{"compound": "Sc2SnO2", "space_group": "No. 139", "method": "rVV10", "energy of formation [eV/atom]": -2.6}
{"compound": "Sn5PbO8", "space_group": "P2/m", "method": "r2SCAN meta-GGA", "energy of formation [eV/atom]": -1.3}
{"compound": "ScRhAs", "space_group": "Pnma", "method": "r2SCAN meta-GGA", "energy of formation [eV/atom]": -1.2}
{"compound": "TiNbMnRu", "space_group": "F-43m", "method": "DFT-LDA", "remark": "doubtful: it includes the strain energy of another functional's geometry", "energy of formation [eV/atom]": -0.4}
{"compound": "Ba2SrMg", "space_group": "P4/mmm", "method": "r²SCAN+SOC", "energy of formation [eV/atom]": 0.0}
{"compound": "ordered NaTa0.25Nb0.75Se1.5Te0.5", "space_group": "No. 8", "method": "SevenNet-l3i5 (machine-learned potential)", "energy of formation [eV/atom]": -0.9}
{"compound": "Ga2CrAlO6", "space_group": "No. 146", "method": "OFR2", "energy of formation [eV/atom]": -2.3}
{"compound": "KInCl3", "space_group": "No. 146", "method": "DFT-LDA", "energy of formation [eV/atom]": -1.6}
{"compound": "GeSbF5", "space_group": "No. 1", "method": "SCAN", "remark": "doubtful: it includes the strain energy of another functional's geometry", "energy of formation [eV/atom]": -2.3}
{"compound": "TiAlN2", "space_group": "No. 166", "method": "r2SCAN meta-GGA", "energy of formation [eV/atom]": -1.6}
{"compound": "CaSnSeS", "space_group": "I-4m2", "method": "vdW-DF2", "energy of formation [eV/atom]": -1.4}
{"compound": "Hf2FeIn", "space_group": "No. 123", "method": "DFT-LDA", "remark": "doubtful: it includes the strain energy of another functional's geometry", "energy of formation [eV/atom]": -0.3}
{"compound": "Pd5Sn", "space_group": "Cmmm", "method": "r²SCAN-L", "remark": "doubtful: it includes the strain energy of another functional's geometry", "energy of formation [eV/atom]": -0.3}
{"compound": "HfMoSn2Se8", "space_group": "No. 12", "system": "free-standing 2D crystal, 1 layer thick", "method": "r²SCAN+rVV10", "remark": "not the ground state", "energy of formation [eV/atom]": -0.6}
{"compound": "AgSnSb", "space_group": "No. 61", "method": "optPBE-vdW", "remark": "doubtful: it includes the strain energy of another functional's geometry", "energy of formation [eV/atom]": 0.1}
{"compound": "ordered Cd0.375Zn0.625Se0.5Te0.5", "space_group": "No. 160", "method": "vdW-DF-cx", "remark": "doubtful: it includes the strain energy of another functional's geometry", "energy of formation [eV/atom]": -0.4}